| Compound | Symmetry | Case | Functional | Remark | Highest phonon wavenumber at q = 0 (without LO–TO splitting) [1/cm] |
|---|---|---|---|---|---|
| Ti2W2N3 | I4/mmm | - | HSE | without LO-TO splitting | 716 |
| Bi2O6Sr | No. 162 | P = 9 GPa | r²SCAN | without LO-TO splitting | 627 |
| BaGa2IrRh | No. 119 | - | SG4 | without LO-TO splitting | 246 |
| GeP2Pb | No. 122 | at the lattice parameters of CdGeP2 | r²SCAN | without LO-TO splitting | 442 |
| KVOBr3Cl | P1 | +1.5% biaxial strain in the (001) plane, other dimensions held | r²SCAN | without LO-TO splitting | 1023 |
| Al2Fe3Ti | No. 123 | - | EAM (force field) | without LO-TO splitting | 268 |
| CoGaPdSc | No. 216 | - | HSE | not the ground state; without LO-TO splitting | 259 |
| NaLiGeF6 | P312 | - | PET-MAD-S 1.6 (machine-learned potential) | without LO-TO splitting | 603 |